Calculated properties

Compound; Symmetry; Case; Method; Remark; Result
MnFe3CoNi3; Imm2; on the lattice of MnFe3PtNi3; optPBE-vdW; -; "density of states within about 0.2 eV of the Fermi energy 1.262 states/eV per atom; spin polarisation near the Fermi level -17.21 %; maximum local spin moment 2.786 μB"
Fe7 Pt1; I4/mmm; -; r2SCAN+rVV10; -; "density of states within about 0.2 eV of the Fermi energy 0.376 states/eV per atom; spin polarisation near the Fermi level -33.80 %; maximum local spin moment 2.951 μB"
Ce1 Cu2 Sn2; I4/mmm; -; PBEsol; doubtful; density of states within about 0.2 eV of the Fermi energy 2.156 states/eV per atom
Al1 Cu1 Pt1; Imma; -; PBEsol; -; density of states within about 0.2 eV of the Fermi energy 0.376 states/eV per atom
C1 In6 N2; C2/m; using the Sc6CN2 cell parameters; r2SCAN; -; density of states within about 0.2 eV of the Fermi energy 0.233 states/eV per atom
Ag1 Au1 In2 Ni1; P3m1; uniaxial strain ε = -3% along [11-20]; PBEsol; -; "density of states within about 0.2 eV of the Fermi energy 0.465 states/eV per atom; strain energy 1.356 meV per atom; σ (uniaxial, tension positive) -0.509 GPa"
Mn4NiAl5; P4/mmm; +1% biaxial strain in the (100) plane; r2SCAN; -; "density of states within about 0.2 eV of the Fermi energy 0.485 states/eV per atom; spin polarisation near the Fermi level -23.75 %; maximum local spin moment 2.900 μB; strain energy 2.268 meV per atom; average in-plane stress (σ_xx + σ_yy)/2 (tensile > 0) 2.619 GPa"
ordered Zr0.5Ti0.5SeTe; P-3m1; -; r2SCAN+rVV10; -; density of states within about 0.2 eV of the Fermi energy 0.441 states/eV per atom
Fe1 Ir1 Si2 Y1; I-4m2; biaxial ε_∥ = +2%, (001) plane; r2SCAN; -; "density of states within about 0.2 eV of the Fermi energy 0.382 states/eV per atom; strain energy 13.09 meV per atom; average in-plane stress (σ_xx + σ_yy)/2 (tensile > 0) 6.601 GPa"
Fe1 Pd3 Pt4; I4/mmm; -; r2SCAN+SOC; -; "density of states within about 0.2 eV of the Fermi energy 0.850 states/eV per atom; maximum local spin moment 3.474 μB; maximum absolute site-resolved orbital moment m_orb 0.067 μB"
Sc3GaO; Pmmm; -; HSE06; -; "density of states within about 0.2 eV of the Fermi energy 0.387 states/eV per atom; energy relative to the Pm-3m phase 65.95 meV per atom"
Cu2 Gd1 P2; I4/mmm; -; r2SCAN; -; "density of states within about 0.2 eV of the Fermi energy 0.302 states/eV per atom; spin polarisation near the Fermi level 3.69 %; maximum local spin moment 6.783 μB"
C2 Nb2 Ta1; C2/c; -; BEEF-vdW; -; density of states within about 0.2 eV of the Fermi energy 0.397 states/eV per atom
Ni5 Pu1; P6/mmm; -; PBEsol; doubtful; "density of states within about 0.2 eV of the Fermi energy 2.207 states/eV per atom; spin polarisation near the Fermi level 81.27 %"
CoPtNi2Si4; I4mm; +1.2% biaxial strain in the (001) plane; PBEsol; -; "density of states within about 0.2 eV of the Fermi energy 0.353 states/eV per atom; strain energy 3.023 meV per atom; average in-plane stress (σ_xx + σ_yy)/2 (tensile > 0) 3.156 GPa"
PtNi2In4; R-3m; -; r2SCAN; -; density of states within about 0.2 eV of the Fermi energy 0.530 states/eV per atom
Co4 Cu1 In1; F-43m; parallel spin alignment; PBEsol; -; "density of states within about 0.2 eV of the Fermi energy 1.321 states/eV per atom; spin polarisation near the Fermi level -68.73 %; maximum local spin moment 1.570 μB"
Fe5 Pd4 Ru1; Cmmm; biaxial ε_∥ = -2%, (100) plane; PBEsol; -; "density of states within about 0.2 eV of the Fermi energy 0.950 states/eV per atom; spin polarisation near the Fermi level -13.15 %; maximum local spin moment 2.847 μB; strain energy 9.052 meV per atom; average in-plane stress (σ_xx + σ_yy)/2 (tensile > 0) -5.837 GPa"
Nb1 O6 Pb1 Ti2; Fm-3m; at 8 GPa; PBEsol; -; "density of states within about 0.2 eV of the Fermi energy 0.348 states/eV per atom; spin polarisation near the Fermi level 45.81 %; maximum local spin moment 1.818 μB"
Cu4 Pt3; R3m; biaxial ε_∥ = +3%, (10-10) plane; WC; -; density of states within about 0.2 eV of the Fermi energy 0.528 states/eV per atom
Cu1 Fe2 Mo1 Pt4; P4/mmm; -; r2SCAN; -; "density of states within about 0.2 eV of the Fermi energy 0.538 states/eV per atom; spin polarisation near the Fermi level -20.84 %; maximum local spin moment 3.274 μB"
Sc3 Sn1; Pm-3m; using the Ti3Sn cell parameters; OFR2; -; "density of states within about 0.2 eV of the Fermi energy 1.517 states/eV per atom; mean carrier speed at the Fermi energy 2.190 10⁵ m/s"
Sc1 Ta5; P-62m; at 1 GPa; HSE06; -; density of states within about 0.2 eV of the Fermi energy 0.763 states/eV per atom
CrSi2-type WAl2; -; -; PBEsol; -; density of states within about 0.2 eV of the Fermi energy 0.737 states/eV per atom
N3 Ti2 Zr1; I4/mmm; -; HSE06; -; density of states within about 0.2 eV of the Fermi energy 0.285 states/eV per atom
ordered Hf0.5Zr0.5; P-6m2; biaxial ε_∥ = +2%, (0001) plane; LDA; -; "density of states within about 0.2 eV of the Fermi energy 0.980 states/eV per atom; mean carrier speed at the Fermi energy 2.938 10⁵ m/s; strain energy 9.209 meV per atom; average in-plane stress (σ_xx + σ_yy)/2 (tensile > 0) 3.509 GPa"
NiAs-type PtSn; P6_3/mmc; -; WC; -; "density of states within about 0.2 eV of the Fermi energy 0.373 states/eV per atom; mean carrier speed at the Fermi energy 9.612 10⁵ m/s"
Ga1 Pd2 Pt6; Imm2; -; vdW-DF-cx; -; density of states within about 0.2 eV of the Fermi energy 1.022 states/eV per atom
Ce1 N1; Fm-3m; biaxially strained by +1% in the (111) plane, cell otherwise fixed; r2SCAN; doubtful; density of states within about 0.2 eV of the Fermi energy 1.248 states/eV per atom
As1 Ta1 Te1; P4/nmm; -; rMS-RPBEl; -; density of states within about 0.2 eV of the Fermi energy 0.619 states/eV per atom
Hf3ZrSb4O2; Amm2; -; rSCAN; -; density of states within about 0.2 eV of the Fermi energy 0.143 states/eV per atom
Ag1 Cu2 Pt2; I4mm; using the Co2AgCu2 cell parameters; r2SCAN; -; density of states within about 0.2 eV of the Fermi energy 0.581 states/eV per atom